Calculated properties

GeSiO4 in P-421m; HSE06 hybrid DFT; theoretical band gap E_g: 5.3 eV
paraelectric SbSI in Pnma; HSE06 hybrid DFT; theoretical lowest direct bandgap: 2.42 eV; vs measured: smallest direct gap 1.88 eV (paraelectric, along c, 298 K, E parallel to c, absorption edge)
Na2PtCl6 in P21/c; r2SCAN+rVV10; ε_s: 6
K2MgPd2 in P4/nmm; r2SCAN meta-GGA; heat of formation: -0.3 eV atom⁻¹
CaLaBe2Si2 in P-3m1; PBEsol with the coupling to phonons; linear specific heat coefficient: 9.40 mJ/(mol K²)
Ra2WO5 in Pna21; r2SCAN meta-GGA; theoretical lowest direct bandgap: 3.44 eV
CsIn3Ga2Te8 in C2/m; r2SCAN+rVV10; D_calc: 5.76 g/cm³; formation energy with respect to competing phases: 23 meV atom⁻¹; cohesive energy (E_coh): 3.01 eV atom⁻¹
Na3SF in Pm-3m; an optimally tuned hybrid; theoretical band gap E_g: 5.6 eV
NaCeNi2P2 in P-3m1; r2SCAN meta-GGA; average volume per atom: 18 A^3/atom
BaPtAl2 in Cmcm; r2SCAN meta-GGA; total magnetic moment per atom: 0.0 μB/atom
Ba2AuO3 in C2/m; r2SCAN with independent particles and r2SCAN's gap, where absorption reaches 1 per μm (remark: by direct transitions alone, 0.13 eV above the indirect gap); optical absorption edge taken at α = 1 μm⁻¹: 2.20 eV
LaGaSb2 in C2221; r2SCAN meta-GGA; D_calc: 6.71 g/cm³; formation energy with respect to competing phases: 65 meV atom⁻¹; cohesive energy (E_coh): 3.78 eV atom⁻¹; density of states at the Fermi energy: 0.23 per eV per atom
LaNiGe in P213; r2SCAN+rVV10; D_calc: 7.19 g/cm³; formation energy with respect to competing phases: 37 meV atom⁻¹; cohesive energy (E_coh): 5.13 eV atom⁻¹; density of states at the Fermi energy: 0.72 per eV per atom
Ti2Mo3Si3 in P1; r2SCAN+rVV10; ω_p (maximum over directions): 1.86 eV
LiCo3O5 in Cm; r2SCAN+U; ε_s: 12
BaCd2Pb2 in I4/mmm; DFT (PBEsol); average volume per atom: 30 A^3/atom
Li4MnRh6P6 in Im-3m; r2SCAN meta-GGA; theoretical band gap E_g: 0.0 eV
CsBrCl4 in P-1; r2SCAN+rVV10; average volume per atom: 31 A^3/atom
KNa2Ag2Cl5 in I4/mmm, temperature: 300; self-consistent phonons (a learned potential corrected by PBEsol, on DFT's structure as the potential relaxed it when warm); lowest static phonon frequency in the superlattice at 300 K (SCPH, PBEsol-corrected potential): -68 cm^-1; static frequency of the softest cell-doubling phonon at 300 K (SCPH, PBEsol-corrected potential): -68 cm^-1; static frequency of the lowest zone-center optical phonon at 300 K (SCPH, PBEsol-corrected potential): 21 cm^-1; 300 K anharmonicity metric σ computed by SCPH with a machine-learned force field corrected to PBEsol: 0.66; volume per atom at 300 K (SCPH, PBEsol-corrected ML potential): 23.51 A^3/atom
CaAc2ThAs4 in P4/mmm; r2SCAN with spin-orbit coupling; r²SCAN bandgap E_g with SOC: 0.00 eV
InGaS3 in R3m, orbitals: Ga In S; r2SCAN+rVV10; theoretical minimum vertical gap of the isolated monolayer minus its band gap: 0.00 eV; ionisation energy of a free-standing layer: 6.34 eV; vacuum level offset ΔE_vac between the two sides of an isolated layer: 1.74 eV; theoretical band gap shift of the free-standing single layer relative to the bulk: -0.09 eV; net magnetic moment per unit area of a freestanding monolayer: 0 μB per nm²
Zr3O3N2 in Cmcm; r2SCAN meta-GGA; theoretical Kane energy at the minimum direct band gap: 1.68 eV
La2MgZrO6 in R-3; r2SCAN meta-GGA; D_calc: 6.16 g/cm³; formation energy with respect to competing phases: 24 meV atom⁻¹; cohesive energy (E_coh): 6.81 eV atom⁻¹
ZnAl2 in P-3m1; anisotropic Eliashberg theory in PBEsol; superconducting critical temperature T_c (anisotropic Migdal–Eliashberg): 1.6 K